Task: estimate the transition-state theory on optB88-vdW//r²SCAN+rVV10 result for the reaction [C2H5O]* + Ru(EtCp)2 → EtCp* + [C2H5O]Ru(EtCp) (Ru(EtCp)2 = bis(ethylcyclopentadienyl)ruthenium) at a full inhibitor layer of ethanol (bound by EtOH + OH* → C2H5O* + H2O; 4.1 per nm²) on OH-terminated amorphous TiO2 (4.1 OH nm⁻²) (surface cell area 1.46 nm², p = 10 Pa) (remark: not checked against measurements; no saddle was found; one patch of a glass that a learned potential made; the products lie above the transition state; with estimated vibrations).
Answer: log10 of the reaction probability at 250 °C -22.6